Li3NpBr8 in C2/m
functional: r2SCAN+rVV10
mh* (∥ layers): 6.1 m₀
hole DOS effective mass: 8.5 m₀
effective density of states in the valence band at room temperature: 6.2e+20 cm⁻³
VB1–VB2 splitting in the spin channel of the VBM: 0.00 eV
ΔE to VB top of opposite spin: 0.00 eV